First-principles data

HSE06 run on bixbyite La2O3, Pt substituting for La, 24d site, 6-fold O coordination, mean distance 2.45 Å finished: nearest-neighbor Pt-O distance (charge state 0) = 1.97 Å, distance of the Pt atom from the lattice site, charge 0 = 0.87 Å, nearest-neighbor Pt-O distance (charge state -1) = 2.07 Å, distance of the Pt atom from the lattice site, charge -1 = 1.08 Å, nearest-neighbor Pt-O distance (charge state -3) = 1.99 Å, distance of the Pt atom from the lattice site, charge -3 = 1.77 Å
HSE06 run on ceria (CeO2) (space group Fm-3m, #225), Pt substituting for Ce finished: nearest-neighbor Pt-O distance (charge state +6) = 1.91 Å, distance of the Pt atom from the lattice site, charge +6 = 0.54 Å, nearest-neighbor Pt-O distance (charge state +2) = 1.95 Å, distance of the Pt atom from the lattice site, charge +2 = 0.26 Å, nearest-neighbor Pt-O distance (charge state 0) = 2.06 Å, distance of the Pt atom from the lattice site, charge 0 = 0.00 Å
HSE06 run on ordered Hf0.5Zr0.5O2 (space group P21, #4), Pt substituting for Hf, alloy with an ordered atomic arrangement finished: nearest-neighbor Pt-O distance (charge state +2) = 1.86 Å, distance of the Pt atom from the lattice site, charge +2 = 0.37 Å, nearest-neighbor Pt-O distance (charge state +1) = 1.92 Å, distance of the Pt atom from the lattice site, charge +1 = 0.35 Å, nearest-neighbor Pt-O distance (charge state 0) = 1.98 Å, distance of the Pt atom from the lattice site, charge 0 = 0.35 Å